{"compound": "B6O7N5H11", "space_group": "P21", "method": "HSE06+D3", "V/N [Å³/atom]": 8}